Computed values

Within DD-RSH-CAM, SmAgS2 (R-3m) (remark: 4f levels left out) is found to have a computed difference between the lowest direct and fundamental band gaps (E_dir − Eg) in DD-RSH-CAM of 0.33 eV.
Ba2Pd4Sb2Te (P-3m1) was studied in r2SCAN, where its crystal density equals 7.50 g/cm^3, its decomposition energy (negative if stable) equals 56 meV atom⁻¹, its E_coh equals 4.06 eV atom⁻¹ and its Fermi-level density of states equals 0.41 per eV per atom.
Li3Al2 (R-3m) was studied in PBEsol, where its temperature coefficient of the phonon-limited resistivity at 300 K equals 0.41 % per K.
triclinic MoLiS₂ (P1̄, triclinic) was studied in r²SCAN+rVV10, where its net magnetic moment μ equals 0.00 μB/atom.
cubic ScBiKr₂F₆ (Fm3̄m, cubic) (gap: HSE06, wavelength: 193, thickness: 500) was studied in r²SCAN with independent particles and HSE06's gap, where absorption reaches 1 per μm, where its photon energy at α = 1 × 10⁴ cm⁻¹ equals 7.14 eV.
monoclinic Zr₂SeS₂ (C2/m, monoclinic) was studied in PBEsol, where its average volume per atom equals 20.5 Å^3/atom.
Within r2SCAN, trigonal Be₅Ni₆Si₄ (P31m, trigonal) is found to have a formation energy per atom of -0.43 eV atom⁻¹.
orthorhombic ZnBa₂Se₃ (Pnma, orthorhombic) was studied in r2SCAN, where its electronic dielectric permittivity εel (r2SCAN meta-GGA) equals 5.63.
monoclinic FeSeS (P2₁/c, monoclinic) was studied in HSE06, where its computed bandgap energy equals 1.87 eV.
Within r2SCAN, VO2F (P1) is found to have an average volume per atom of 12.4 Å^3/atom.
Within DD-r²SCANH with spin-orbit coupling, triclinic Al₂YAsSe₆ (P1, triclinic) is found to have a computed bandgap energy of 2.68 eV.
Within r2SCAN, tetragonal MoSiO₄ (I4₁/a, tetragonal) (spin-paired calculation) is found to have a formation energy per atom of -2.21 eV atom⁻¹.
Within HSE06+D3, orthorhombic Li₂NH₂Br (Pmmn, orthorhombic) is found to have a computed bandgap energy of 5.03 eV.
Within r²SCAN+rVV10, for the best-conducting or the mean polarisation, Na8PdBi7Sb2 (Pmma) (wavelength: 633, thickness: 10) is found to have an energy of the lowest-lying plasmon mode for the most conducting or the mean polarization of 3.67 eV.
Within HSE06, BiBr3 (Pnnm) is found to have a computed bandgap energy of 3.18 eV.
monoclinic In₂Cd₃Te₆ (Cm, monoclinic) was studied in r²SCAN+rVV10, where its decomposition energy (negative if stable) equals 24 meV atom⁻¹.
Zn2PoO3F2 (P-1) was studied in r²SCAN+rVV10, where its formation energy per atom equals -1.78 eV atom⁻¹.
Within r2SCAN, cubic AlCu₂Mg (Fm3̄m, cubic) is found to have a solar-weighted absorptance of a planar surface of 29 %, a plasmonic figure of merit −ε′/ε″ at 250 nm of 1.02, a reflectance at 250 nm of 60 %, a visible light transmittance of a film 10 nm thick of 11 %, a polarization contrast in reflectance at 250 nm of 0 points and a second-highest principal plasma energy divided by the highest of 1.
orthorhombic OsCs₂O₄ (Pnma, orthorhombic) was studied in r2SCAN, where its computed minimum direct band gap equals 1.40 eV.
Within r2SCAN, hexagonal Sc₂Y₃Si₃ (P6₃/mcm, hexagonal) is found to have a computed bandgap energy of 0.00 eV.
rhombohedral NaGeBr₃ (R3c, rhombohedral) was studied in PBEsol, where its net magnetic moment μ equals 0.00 μB/atom.
monoclinic hafnium triselenide (HfSe₃) (P2₁/m, monoclinic) was studied in a calculation of effective masses (r²SCAN on HSE06+D3's structure, without spin-orbit coupling), where its abs(Ev↑ − Ev↓) equals 0.00 eV.
tetragonal MgSiTe₅ (I4̄, tetragonal) was studied in r²SCAN+rVV10, where its net magnetic moment μ equals 0.00 μB/atom.
Sc4Pt3 (P4/mmm) was studied in PBEsol, where its crystal density equals 9.43 g/cm^3 and its Fermi-level density of states equals 1.06 per eV per atom.